First-principles data

1. n = 2 Ruddlesden–Popper Ti2Sr3O7: DFT (PBEsol) (remark: the same calculation in r2SCAN+rVV10 missed its lab check) static dielectric constant ε0 (at 0 K) 139.0
2. perovskite SnCdO3: DFT-LDA (remark: a very soft mode makes the permittivity uncertain along one axis) static dielectric constant ε0 (at 0 K) 48.0
3. anatase-type SnO2 (I41/amd): DFT (PBEsol) (remark: the same calculation in r2SCAN+rVV10 missed its lab check) static dielectric constant ε0 (at 0 K) 9.8
4. CaGeO3 perovskite (Pnma): DFT (PBEsol) static dielectric constant ε0 (at 0 K) 19.5
5. perovskite ScNdO3: DFT-LDA static dielectric constant ε0 (at 0 K) 23.7
6. InNdO3 (Pnma): r2SCAN+rVV10 with PBEsol's Born charges and ε∞ static dielectric constant ε0 (at 0 K) 20.9
7. Sr4Zr3O10 (P21/c): DFT (PBEsol) (remark: the Ruddlesden-Popper cell can't hold tilts that may lower it) static dielectric constant ε0 (at 0 K) 30.2
8. HfCdO3 (R3c): DFT (PBEsol) (remark: not checked against measurements) static dielectric constant ε0 (at 0 K) 25.6